Experimentally, Cu3Al (phase not stated) has a formation enthalpy of -16.8 kcal/mol (298 K). With DFT (r2SCAN), we obtain for Cu3Al (P63/mmc) a formation energy from the elements of -0.20 eV/atom.
Calculations on NaCuC2 (P4/mmm, tetragonal) (-2% (110) biaxial strain) with DFT (r2SCAN) (remark: doubtful) yield a static dielectric constant of 6.7.
With DFT-PBEsol, we obtain for Mo2Co5Pt (Amm2, orthorhombic) a formation energy from the elements of -0.12 eV/atom.
With r2SCAN+rVV10, we obtain for SeS (selenium monosulfide) (P1, triclinic) (+1.5% (010) biaxial strain) (remark: doubtful: it relaxed to a cell whose proportions differ from the given one's by over 8%) an elastic strain energy of 1.945 meV atom⁻¹ and a ⟨σ∥⟩ (tension positive) of 0.817 GPa.
Calculations on Cs5CuO2Te (P4/mmm, tetragonal) with PET-OMat-S (machine-learned potential) yield an atomic volume of 39.2 Å³/atom.
With optB88-vdW, we obtain for MgZrIrIn (F-43m, cubic) (under biaxial strain of +3% in the (001) plane, other dimensions fixed) an elastic strain energy of 27.08 meV atom⁻¹ and a ⟨σ∥⟩ (tension positive) of 7.381 GPa.
Calculations on HfNiBi (F-43m, cubic) with PBEsol+DMFT yield a long-time d-shell moment in the paramagnet (maximum over sites) of 0.022 μB, a maximum instantaneous local moment of a d shell of 0.970 μB and a quasi-particle mass in units of the bare band mass of 1.054.
Calculations on PtNi2Cu3 (P-6m2, hexagonal) with DFT (LDA) yield a lowest zone-center optical phonon frequency (negative if imaginary) of 56.98 1/cm.
With DFT (LDA), we obtain for NbRh5 (Cmmm, orthorhombic) (-1.2% (001) biaxial strain) a near-Fermi-level density of states (DOS, window half-width ≈ 0.2 eV) of 0.825 states/eV per atom.
With DFT (r2SCAN), we obtain for TiTaNbIr (F-43m, cubic) (-0.5% (001) biaxial strain) a theoretical density of 13.29 g/cm3, an average nearest-neighbor distance ⟨dNN⟩ of 2.753 Å, a shortest Nb–neighbor distance in the first coordination shell of 2.753 Å, a longest center-to-vertex distance in the Nb coordination polyhedron of 2.753 Å and an out-of-plane strain normal to (001) of 0.448 %.
With hybrid DFT (HSE06), we obtain for HgGa4P4Se (R3m) a calculated energy band gap of 1.66 eV.
With PET-MAD-S 1.6 (machine-learned potential), we obtain for Ti3NbPd8 (Immm, orthorhombic) a highest zone-center phonon frequency of the computed cell of 262.8 1/cm.